DFT results

r2SCAN run on AgPd in P-6m2, fixed AuAg cell finished: Fermi-level density of states = 0.523 states/eV per atom, average Fermi velocity = 5.904 10⁵ m/s
RPBE run on AsNbSe4 in Cmmm finished: Fermi-level density of states = 0.261 states/eV per atom
r2SCAN run on GaAs in P63/mmc, at 12 GPa finished: Fermi-level density of states = 0.342 states/eV per atom
PBE run on Cd3S2Se in P-3m1 finished: Fermi-level density of states = 0.074 states/eV per atom
optB88-vdW run on TaMoS4 in P-6m2, at 0.5 GPa finished: Fermi-level density of states = 0.425 states/eV per atom
optB88-vdW run on AlLi2Pd in F-43m finished: Fermi-level density of states = 0.376 states/eV per atom, average Fermi velocity = 8.367 10⁵ m/s
PBE run on NZr in Fm-3m, fixed NbN cell (remark: doubtful) finished: Fermi-level density of states = 0.303 states/eV per atom, average Fermi velocity = 11.03 10⁵ m/s
PBE run on MnS in P63/mmc finished: Fermi-level density of states = 0.018 states/eV per atom, maximum local spin moment = 3.891 μ_B; vs measured: MnS (α, Fm-3m): ordered moment 5 μB (for Mn, 4.2 K)
PBE run on AgAl2Cu in P2/m, biaxially strained by +1.2% in the (001) plane finished: Fermi-level density of states = 0.320 states/eV per atom, average Fermi velocity = 9.030 10⁵ m/s, energy relative to the unstrained structure = 1.814 meV/atom, half-trace of the in-plane stress tensor (compression negative) = 1.277 GPa
r2SCAN run on C5NbSi4 in I-4m2 finished: Fermi-level density of states = 0.328 states/eV per atom
r2SCAN run on Cd4Sc in I4/m, uniaxial strain ∥ [001]: -3% finished: Fermi-level density of states = 0.538 states/eV per atom
PBE run on Pb2HfNbO6 in P4/mmm finished: Fermi-level density of states = 0.401 states/eV per atom